DFT results

Calculations on Zr4C3O in Cmmm with WC yield a density of states within about 0.4 eV of the Fermi level of 0.261 states/eV per atom. Calculations on BeCd4SSe4 in R3m with r2SCAN meta-GGA yield a hole mass (harmonic mean over directions) of 0.335 m_e.